Simulation summary

With r²SCAN, we obtain for orthorhombic Zr<sub>3</sub>N<sub>4</sub> (temperature: 600 K) a median group velocity v<sub>g</sub> of the heat carriers in the direction of maximum thermal conductivity of 2.3 km/s and a median phonon lifetime (heat-carrying modes, κ<sub>max</sub> direction) of 1.3 ps.
Calculations on AgIn4AlSe8 (P-42m) (at 300 K) with r2SCAN+rVV10 yield a median group velocity of heat-carrying phonons along the direction of lowest thermal conductivity of 1.3 km/s and a median lifetime of the phonons responsible for heat conduction along the hardest heat-flow direction of 49 ps.
Calculations on Pb2CdO2Cl2 (C2/m) (at 300 K) with r2SCAN+rVV10 yield a median group velocity v<sub>g</sub> of the heat carriers in the direction of maximum thermal conductivity of 1.3 km/s and a median phonon lifetime (heat-carrying modes, κ<sub>max</sub> direction) of 9.7 ps.
Calculations on InSbS4 (P2/m) (at 600 K) with r2SCAN+rVV10 yield a median group velocity of heat-carrying phonons along the direction of lowest thermal conductivity of 1.5 km/s and a median lifetime of the phonons responsible for heat conduction along the hardest heat-flow direction of 30 ps.
Calculations on orthorhombic CaNi<sub>2</sub>O<sub>5</sub> (Pmmn, orthorhombic) (temperature: 600 K) with r2SCAN+U yield a median group velocity v<sub>g</sub> of the heat carriers in the direction of maximum thermal conductivity of 3.3 km/s and a median phonon lifetime (heat-carrying modes, κ<sub>max</sub> direction) of 11 ps.
Calculations on orthorhombic In<sub>2</sub>SrS<sub>4</sub> (Cccm, orthorhombic) (temperature: 300 K) with r2SCAN+rVV10 yield a median group velocity of heat-carrying phonons along the direction of lowest thermal conductivity of 1.4 km/s and a median lifetime of the phonons responsible for heat conduction along the hardest heat-flow direction of 18 ps.
With r²SCAN, we obtain for KSmF4 (Pnma) (at 300 K) a median group velocity of heat-carrying phonons along the direction of lowest thermal conductivity of 1.8 km/s and a median lifetime of the phonons responsible for heat conduction along the hardest heat-flow direction of 12 ps.
Calculations on orthorhombic MnK<sub>2</sub>S<sub>2</sub> (Ibam, orthorhombic) (temperature: 300 K) with r2SCAN+rVV10 yield a median group velocity of heat-carrying phonons along the direction of lowest thermal conductivity of 1.5 km/s and a median lifetime of the phonons responsible for heat conduction along the hardest heat-flow direction of 7.6 ps.